We ran GGA-PBEsol on zinc blende GaN co-doped with 25% Mg and 25% Zr on the cation sites (fully relaxed Ga24Mg12Zr12N48 supercell, one special quasi-random structure) (remark: not checked against measurements) and found that its cell length a is 4.669 Å. We ran HSE06-D3(BJ)//r2SCAN+rVV10 on butanethiol adsorbed on amorphous HfO2 with 6.7 OH/nm² (1.19 nm² of surface per supercell) (remark: not checked against measurements; one patch of a glass that a learned potential made) and found that its E_ads of the molecule (negative = bound) is -1.27 eV. When the step Ni(CH3CH(CH3)NCHCHNC(CH3)CH3)* → Ni* + CH3CH(CH3)NCHCHNC(CH3)CH3* on the (111) face of NiSi, Ni/Si-terminated is calculated with optB88-vdW//rev-vdW-DF2 (remark: the same calculation in rev-vdW-DF2 missed its lab check; the saddle has no imaginary mode on a rigid slab; the barrier may be far too high, as the path may not begin at the reactant's lowest pose), the activation barrier relative to the adsorbed reactant is 0.61 eV. When the reaction P=O + NH3 → P(NH2)-OH of one molecule with one P=O bond in B/P co-doped amorphous silica (3 B and 2 P per 14 Si, Si28B6P4O75 supercell) (at one 1.46 Å bond picked for a low product, with the attacked P bonded to 4 O, and the double bond's O to 1 P, in the product) is calculated with r2SCAN+rVV10 (remark: the glass is a bond-switching model; other bonds change too), the atoms-in-molecules (AIM) charge on the P undergoing attack is 3.73 e, the q_Bader(double-bond O) is -1.43 e, the partial charge (Bader) on the molecule's N is -1.68 e and the partial charge (Bader) on the transferred H is 0.61 e. We ran transition-state theory on RPBE//r2SCAN+rVV10 on the reaction SiCl4(g) + H* → SiCl3* + HCl(g) (exchange with a surface group; the two bonds swap partners) at a surface Si atom on hydrogen-covered (111) surface of silicon (simulation box cross-sectional area: 1.15 nm2) (remark: not checked against measurements) and found that its log10 of the pseudo-first-order rate constant (s⁻¹) for reaction of a free site with the gas at 1 Torr and 400 °C is -22.0, its log10 of the pseudo-first-order rate constant (s⁻¹) for reaction of a free site with the gas at 1 Torr and 600 °C is -16.3, its log10 of the pseudo-first-order rate constant (s⁻¹) for reaction of a free site with the gas at 1 Torr and 800 °C is -12.6 and its log10 of the pseudo-first-order rate constant (s⁻¹) for reaction of a free site with the gas at 1 Torr and 1000 °C is -10.1. We ran r2SCAN+rVV10 on Sc-doped wurtzite AlN with Sc on 25% of cation sites ((0001) film, equibiaxial strain +3%, one SQS realization (Al36Sc12N48), single polarization domain) and found that its frozen-ion piezoelectric constant e33 is -0.28 C/m2, its internal-strain contribution to the piezoelectric constant e33 is 3.49 C/m2 and its clamped-ion elastic stiffness constant c33 is 346 GPa. We ran r²SCAN on Ni3Sn in Pmmn (r²SCAN meta-GGA geometry, axes labelled b, c, a from longest to shortest) and found that its ballistic-limit conductance per cross-sectional area, current crossing the (111) plane is 0.751 ×10¹⁵ S/m². We ran r2SCAN+rVV10 on (10-10)-oriented wurtzite ZnO with 4.5 HF/nm² adsorbed on a previously adsorbate-free surface (periodic surface cell, 1.34 nm² in area) (remark: a rebuilt layer, which a real surface needn't reach) and found that its average Bader charge before modification on lifted surface O bonded to 2 added H is -1.24 e and its mean Bader charge of lifted surface O bonded to 2 H from the added atoms, after modification is -1.24 e. When a gain peak (mostly the antisymmetric C-H stretch of CH3 bonded to C) in the infrared difference spectrum (after less before, reacting groups only, field normal to the surface, 20 cm-1 line width) of the step EtSH → SEt* + H* (EtSH dissociates at a bond to H) on bare Mo(110) (1.1 nm² cell) is calculated with r2SCAN+rVV10 (remark: such values missed their lab check in r2SCAN+rVV10; the product may have lower forms), the harmonic frequency is 3093 cm-1. When Ge (Fd-3m) with Sb on 3.12% of the Ge sites (1.4×10²¹ cm⁻³) (periodic array of neutral dopants, at the undoped r2SCAN lattice, no spin-orbit coupling, conduction band edge taken at L) is calculated with HSE06 on r2SCAN geometries (remark: this method missed its lab check; the sampled k-points may miss some valleys), the optical band gap widening (undoped host, same electron concentration, jellium background) is 0.553 eV, the optical mass m_opt with the donors replaced by host atoms and jellium at the same free-electron count is 0.201 mₑ and the unscreened plasma frequency of the undoped host with the same number of electrons in a jellium background is 3.07 eV. When cubic rocksalt (B1) Al0.67Sc0.33N with 2.08% lanthanum substitution on the cation sublattice (fully relaxed Al31Sc16LaN48 supercell, one special quasi-random structure) is calculated with r2SCAN+rVV10, the effective coordination number of N is 5.6 and the average bond length of N is 2.100 Å. When oxygen interstitial (O_i) in amorphous Ga-Zn oxide with Ga:Zn = 1:5 (site relaxing to a peroxide at q = 0, first O: d(O–Zn) = 1.93, 1.95 Å, second O: d(O–Zn) = 1.95 Å, d(O–Ga) = 1.98 Å) is calculated with HISS (remark: a learned potential made the glass; not checked against measurements, and a related check on crystals missed; a single hole may be bound too weakly; one site in one model), the effective correlation energy U is -1.47 eV. We ran r²SCAN on Cu impurity at the Σ7 (321)[-111] symmetric tilt grain boundary of face-centered cubic Rh (one Rh atom replaced by solute per 0.81 nm² of GB, 1.4 Å from the boundary plane) (remark: this method missed its lab check) and found that its solute segregation energy, referenced to a substitutional site in bulk Rh (negative values favour segregation) is -0.12 eV. We ran ωB97M-V//ωB97X-D3(BJ) on the unimolecular decomposition of the free HCO cation to H + CO⁺ (remark: not checked against measurements) and found that its E_diss at 0 K is 6.64 eV. We ran r²SCAN on heavily O-doped GaN (P6₃mc) at a doping level of 9.2×10²⁰ cm⁻³ (2.08% of N replaced) (periodic dopants in the neutral charge state, lattice vectors of the r2SCAN-relaxed undoped host, spin-orbit effects omitted) (remark: the same calculation in HSE06 missed its lab check) and found that its E_F − E_V is 3.373 eV, its increase in the optical gap ΔE_g,opt is 1.204 eV, its electron optical effective mass is 0.427 mₑ and its unscreened plasma frequency is 1.72 eV. When the gas-phase reaction CH2CCH2 → CH2CCH + H is calculated with a collision-limit estimate on PBE0-D3(BJ) with Lindemann falloff (remark: not checked against measurements), the log10 of an upper bound on the rate constant in s⁻¹ at 300 °C, in 100 Pa of N2 is -17.3. When an In atom (neighbours O at 2.03, 2.12, 2.14, 2.16, 2.26 and 2.59 Å; nearest metal Ga at 3.24 Å; 2.59 Å from the defect) at interstitial H (charge +1; as a hydroxyl; nearest metals In at 2.5 Å, Ga at 2.5 Å, In at 2.6 Å, Ga at 3.0 Å and Ga at 3.0 Å) in amorphous InGaZnO_x (In/Ga/Zn molar ratio 1/2/1) is calculated with LAK on r2SCAN geometries (remark: such values missed their lab check, which had only other elements; a learned potential made the glass; includes a lasting rearrangement of the glass), the ¹¹⁵In quadrupole coupling C_Q (eQV_zz/h) is -273 MHz and the η_Q is 0.55. When the gas-phase reaction e + MnCl(CO)2 → CO⁺ + MnCl(CO) + 2e is calculated with ωB97M-V//ωB97X-D3(BJ) (remark: not checked against measurements), the thermochemical threshold at 0 K is 14.82 eV. When an inhibitor layer of trimethylamine (bound by NMe3 → NMe3*) on amorphous Al2O3 with 7.2 OH/nm² (1.11 nm² of surface per supercell) is calculated with optB88-vdW//r2SCAN+rVV10 (remark: r2SCAN+rVV10 missed its lab check on layers' densities and losses; another form might fill its gaps; one patch of a glass that a learned potential made; the slab has a lower form; this layer may not form), the coverage at saturation, defined by site exhaustion or by further molecules gaining over 0.5 eV less than the first is 0.9 molecules per nm². We ran harmonic transition-state theory on r2SCAN+rVV10//rev-vdW-DF2 on the reaction BH2Cl* → BHCl* + H* on Co(0001) (remark: the same calculation in rev-vdW-DF2 missed its lab check on barriers) and found that its base-10 logarithm of the forward reaction rate constant in s⁻¹ at 200 °C is 10.9, its base-10 logarithm of the forward reaction rate constant in s⁻¹ at 300 °C is 11.5, its base-10 logarithm of the forward reaction rate constant in s⁻¹ at 400 °C is 11.8, its lg(k_rev/s⁻¹) at 300 °C, site-normalised, unit coverages is 11.0 and its log10 of the reactive sticking probability at 300 °C is 0.0. We ran PBEsol on r2SCAN+rVV10 geometries on a free-standing (001) film of 2 cation layers cut from tetragonal (P42/nmc) ZrO2 (indexed on a 3.6 × 3.6 × 5.2 Å cell, with 2 H2O taken up on each face per 26 Å² cell) (remark: not checked against measurements; the film left that phase as it relaxed, and what it became depends on the search) and found that its slab energy in excess of the bulk crystal and free H2O at 0 K, divided by the total area of both surfaces is -0.263 J/m^2 and its energy above the monoclinic bulk (space group P21/c), with H2O referenced to the free molecule at 0 K is -133.7 meV per cation. When anti-rutile dititanium nitride (r2SCAN lattice parameters and atomic positions) is calculated with PBEsol + Boltzmann transport with a constant mean free path (remark: the same calculation in r2SCAN missed its lab check; so anisotropic that a polycrystal's value can lie far from the mean), the 295 K Hall concentration (unsigned, from the mean Hall coefficient) is 3.72 ×10²² cm⁻³ and the carrier Hall mobility normalised to a mean free path of 1 nm at 295 K is 1.32 cm²/Vs. We ran DFT-LDA on strontium-doped Hf0.5Zr0.5O2 in the polar Pca2_1 phase, Sr on 3.12% of cation sites with compensating V_O on 1.56% of O sites (film orientation (111), biaxial strain 0%, alloy model: one Zr16Hf15SrO63 SQS, domain state: single, tensor axes: 1 = long axis, 3 = P direction from the fluorite reference) (remark: not checked against measurements) and found that its elastic stiffness C44 is 87 GPa, its elastic stiffness C55 is 88 GPa and its elastic stiffness C66 is 122 GPa. We ran transition-state theory on rev-vdW-DF2//r2SCAN+rVV10 (no better than guessing on published processes) on the initial uptake of bis(cyclopentadienyl)dimethylhafnium after the inhibitor acetylacetone (enol) (100 Pa; a full layer wherever it stays) on pair of bare W(110) and, as its reference, amorphous SiO2 with 4.1 OH/nm² (P_prec = 10 Pa) (remark: this method missed its lab check on sticking probabilities; first steps on ideal surfaces, not a film's selectivity; one patch of a glass that a learned potential made; the slab has a lower form; this approach missed its lab check on selectivity; uptake on W(110) is rough) and found that its log10 of the uptake selectivity for W(110) over SiO2 (ratio of rates) at 150 °C is -27.9, its log10 of the uptake selectivity for W(110) over SiO2 (ratio of rates) at 250 °C is -24.0 and its log10 of the uptake selectivity for W(110) over SiO2 (ratio of rates) at 350 °C is -21.2.